First-principles data

When the (001) facet of Hf₂Sb (space group I4/mmm) (9.4 Å thick layer) is calculated with LDA, the density of states within about 0.2 eV of the Fermi level is 1.464 states/eV per atom.
We ran r2SCAN on the (10-10) facet of Pb₂Sn₂SeTe₃ (space group R-3m) (5.1 Å thick layer) and found that its surface energy is 0.21 J/m2.
When a nanosheet of mercuric bromide (space group P-3m1) (number of layers: 3) is calculated with HSE06+D3, the cleavage energy is 0.15 J/m2.
When GdMn₂Si₂ (space group I4/mmm) is calculated with HSE03, the theoretical band gap is 0.00 eV.
We ran rMS-RPBEl on a neutral aluminum-site vacancy (V(Al)) (4-fold site) in Y₂Pt₄Al₃Ge (space group P-4m2) (simulation box of 30 atoms) and found that its density of states within about 0.4 eV of the Fermi level is 0.493 states/eV per atom.
When the (110) facet of CsBr₂ (space group I4/mmm) (10.3 Å thick layer) is calculated with PBEsol, the ionization potential is 5.59 eV.
We ran HSE06 on an antimony substitutional on sulfur (Sb(S)) in chalcopyrite copper aluminum disulfide (site fraction 1/16) (remark: doubtful: it includes the strain energy of another functional's geometry) and found that its substitution energy is 3.27 eV.
We ran HSE06 on a slab model of the (100) surface of SrPdAuAs₂ (~9 Å thick, indexed on the ordered crystal's axes) and found that its work function is 4.10 eV.
We ran HSE06 on In₃Ga₂Al₃As₈ (space group Cm) and found that its theoretical widest gap near the Fermi level is 1.010 eV and its theoretical gap between filled and empty levels is 1.010 eV.
When the (100) facet of Sr₂CoOsO₆ (space group I4/m) (11.0 Å thick layer) is calculated with r2SCAN+rVV10 (remark: doubtful: the run may have ended in a false, metastable or unconverged electronic or spin state), the ionization potential is 4.59 eV.
We ran PBEsol on neutral magnesium on the silver site (Mg(Ag)) (site 5 of 5) in Ba₂MgAg₇ (space group P-4m2) (simulation box of 30 atoms) and found that its density of states within about 0.4 eV of the Fermi level is 0.444 states/eV per atom.
We ran rev-vdW-DF2 on the (11-20) facet of InAuCuBi (space group P3m1) (4.3 Å thick layer) (remark: doubtful: it includes the strain energy of another functional's geometry) and found that its surface energy is 0.74 J/m2.
When Y8P4Te3Se (space group Imm2) is calculated with r2SCAN, the formation energy is -1.88 eV/atom.
When CoMg₄ (space group Pm-3m) is calculated with mBEEF, the formation energy is 0.34 eV/atom.
We ran optB88-vdW on a carbon substitutional on sulfur (C(S)) in titanium monosulfide (space group P6₃/mmc) (site fraction 1/18) and found that its density of states within about 0.4 eV of the Fermi level is 0.690 states/eV per atom.
When the (110) facet of Ni₃Cu (space group P4/mmm) (3.5 Å thick layer) is calculated with r2SCAN+SOC, the surface energy is 2.31 J/m2.